PET-OMat-S (machine-learned potential) gives monoclinic BiLaRb₂Te₄ [#10] (at 1 GPa) a polycrystalline shear modulus in the Voigt-Reuss-Hill approximation of 15.20 GPa, a VRH Young's modulus of 38.76 GPa, a Poisson's ratio (Voigt–Reuss–Hill average) of 0.275, a polycrystalline longitudinal sound velocity of 3.007 km s⁻¹, a polycrystalline transverse sound velocity of 1.675 km s⁻¹ and a ΘD (elastic) of 163.2 K.
SevenNet-l3i5 (machine-learned potential) predicts that CoCu7 [P-6m2] has a polycrystalline shear modulus in the Voigt-Reuss-Hill approximation of 51.99 GPa, a VRH Young's modulus of 142.6 GPa, an elastic tensor component C11 of 257.5 GPa, an elastic tensor component C12 of 169.6 GPa, an elastic tensor component C13 of 128.7 GPa and an elastic tensor component C33 of 296.2 GPa.
PET-OMat-S (machine-learned potential) predicts that orthorhombic Al₆PtRh₅ [#65] has a polycrystalline shear modulus in the Voigt-Reuss-Hill approximation of 69.00 GPa, a VRH Young's modulus of 184.4 GPa, a Poisson's ratio (Voigt–Reuss–Hill average) of 0.336, a polycrystalline longitudinal sound velocity of 5.641 km s⁻¹, a polycrystalline transverse sound velocity of 2.802 km s⁻¹ and a ΘD (elastic) of 391.1 K.
PET-MAD-S 1.6 (machine-learned potential) predicts that monoclinic Al₄As₈Ga₃In [#5] has a polycrystalline shear modulus in the Voigt-Reuss-Hill approximation of 37.47 GPa, a VRH Young's modulus of 94.39 GPa, a Poisson's ratio (Voigt–Reuss–Hill average) of 0.260, an empirical Vickers hardness estimate of 5.658 GPa, a polycrystalline longitudinal sound velocity of 5.037 km s⁻¹ and a polycrystalline transverse sound velocity of 2.871 km s⁻¹.